Simulation summary

- Ca3SeSi3 (Cmmm): HISS highest phonon frequency at q = 0 for the cell used in the calculation 680.0 1/cm
- RbKAsOF5 (Imm2): r2SCAN highest phonon frequency at q = 0 for the cell used in the calculation 873.4 1/cm, mixing enthalpy with respect to I4mm Rb2AsOF5 and I4mm K2AsOF5 4.179 meV atom⁻¹